[r²SCAN+rVV10 on rescaled r²SCAN geometries] Ir (space group Fm-3m), interstitial B, under 1 bar each of B2H6 and H2, if no compound forms (remark: the same calculation in r2SCAN missed its lab check on heats of solution): log10 of the solubility in B atoms per host atom (100 °C) = -6.4